Computed values

When AgCuNiSn [Pmmm] is calculated with r2SCAN+rVV10, the volume is 14.7 A^3/atom.